DFT results

Ti<sub>2</sub>AlO<sub>5</sub> [Cmcm, orthorhombic], (001) face, thickness t = 9.7 Å; BLYP+U (remark: doubtful: it includes the strain energy of another functional's geometry); surface energy 1.3 J/m²
CsRbBr<sub>2</sub>F<sub>12</sub> [R-3m, rhombohedral]; r²SCAN; energy of mixing from CsBrF6 and RbBrF6 in the R-3m structure 1.511 meV/atom
IrPdSi<sub>2</sub> [P2<sub>1</sub>/m, monoclinic]; r²SCAN; formation energy -0.7 eV per atom
Mo<sub>7</sub>Ag [P4/mmm, tetragonal], neutral interstitial boron (B<sub>i</sub>), 32 atoms per supercell; r²SCAN; density of states within about 0.4 eV of the Fermi level 0.748 states/eV per atom
Hf<sub>4</sub>SeS [P-6m2, hexagonal], neutral antisite selenium on the sulfur sublattice (Se<sub>S</sub>), vs. pure elements, 24 atoms/cell; SevenNet-l3i5 (machine-learned potential); formation energy 0.7 eV
Na<sub>2</sub>Ga<sub>2</sub>GeS<sub>6</sub> [Fdd2, orthorhombic], neutral sodium self-interstitial (Na<sub>i</sub>), 44 atoms per supercell; r²SCAN; net spin moment of the cell 1 μB; largest spin moment on one atom 0.197 μB
Ta<sub>3</sub>Zn<sub>2</sub>N [P4<sub>1</sub>32, cubic], zirconium substituting for tantalum (Zr<sub>Ta</sub>), 1/12 substitution; r²SCAN; theoretical gap between filled and empty levels 0.000 eV
La<sub>2</sub>Au<sub>3</sub>Zn<sub>6</sub> [P31m, trigonal], neutral vacant lanthanum site (Vac<sub>La</sub>), 33 atoms per supercell; PBEsol; density of states within about 0.4 eV of the Fermi level 0.536 states/eV per atom
NiAs-type AlP, (11-20) face, thickness t = 7.2 Å; PBEsol; surface energy 0.8 J/m²
CoCuAl<sub>6</sub> [Pmmm, orthorhombic], neutral vacant cobalt site (Vac<sub>Co</sub>), vs. pure elements, 32 atoms/cell; HSE06 (remark: doubtful: it includes the strain energy of another functional's geometry); formation energy 1.1 eV
Hg<sub>3</sub>Zn<sub>5</sub>S<sub>4</sub>Te<sub>4</sub> [Pm, monoclinic], chlorine substituting for tellurium (Cl<sub>Te</sub>) (site 4 of 4), 1/8 substitution; r²SCAN; theoretical gap between filled and empty levels 0.000 eV
Fr<sub>2</sub>MgF<sub>4</sub> [I4/mmm, tetragonal], (100) face, thickness t = 6.3 Å; HISS; theoretical smallest direct gap 6.297 eV
CrNi3Te4 [P-43m], neutral B interstitial, 32-atom cell; PBEsol; largest shift of a host atom 0.330 Å
(100)-oriented Pd₂TbGe₂ surface [I4/mmm], 8.4 Å thick layer; PBEsol; work function 4.2 eV
MgYSn<sub>2</sub> [P4/mmm, tetragonal], lithium substituting for magnesium (Li<sub>Mg</sub>), 1/8 substitution; r²SCAN; lattice constant a 4.765 Å; lattice constant c 4.329 Å; mean distance from the doped site to its 12 nearest neighbours 3.250 Å; change in volume per atom -0.379 %
Y<sub>6</sub>Al<sub>2</sub>O [Fm-3m, cubic], (111) face, thickness t = 5.5 Å; MACE-MPA-0 (machine-learned potential); surface energy 0.9 J/m²